Calculated properties

Formula; Case; Theory; Remark; Result
bare ZnO(10-10) in the wurtzite structure; ordered monolayer of the carboxylic acid C13H26O2 (R-COOH → RCOO* + H*, R = dodecyl, H* on a surface anion); r2SCAN+rVV10 on rev-vdW-DF2 geometries; this kind of calculation missed its lab check; coverage Γ of lowest E per molecule (tested at 2.98, 3.98 and 4.47) 2.98 molecules/nm²
the reaction CHCC* → CH* + C2* on Al/Cu-terminated θ-CuAl2(101); -; harmonic transition-state theory on RPBE//rev-vdW-DF2; the surface itself rearranges; "log10(kf/s⁻¹) at 200 °C -3.2; log10(kf/s⁻¹) at 300 °C -0.4; log10(kf/s⁻¹) at 400 °C 1.6; log10(k_rev/s⁻¹) at 300 °C, per site at unit coverages 9.2"